| Compound | Space group | System | Theory | Electron work function [eV] |
|---|---|---|---|---|
| intermetallic Zr₂Al(111) | I4/mcm | - | r²SCAN | 3.8 |
| titanium vanadium nitride (Ti₄VN₄) | I4/m | (310) surface | r²SCAN | 3.0 |
| tantalum vanadium carbide (TaVC) | P2₁/m | (101) surface | r²SCAN | 3.9 |
| intermetallic NiOs(201) | P4/mmm | non-spin-polarized | r²SCAN | 5.0 |